Calculated properties

## PbHfS3 in Cmcm
r2SCAN+rVV10 results
magnetization M: 0.00 μB/atom

## Co2Mn10S7 in P-4m2
r2SCAN meta-GGA results
magnetization M: 0.00 μB/atom